Simulation summary

crystal, space group, system, theory, result
ordered Ta₀.₅Nb₀.₅P, "Imm2, No. 44", -, MACE-MPA-0+D3(BJ) (machine-learned potential), Hill shear modulus 134.5 GPa; modulus of elasticity (Hill average) 344.4 GPa; Poisson's ratio from the Hill-averaged bulk and shear moduli 0.280; polycrystalline longitudinal sound velocity 6.896 km/s; transverse sound velocity v_t of the polycrystalline aggregate 3.809 km/s; θ_D from the mean sound velocity 511.9 K
Ba₂CsI₂P, "P6̄m2, No. 187", "+2.25% shear, axes [0001] and [112̄0]", optB86b-vdW, hole effective mass (harmonic mean over directions) 2.207 m₀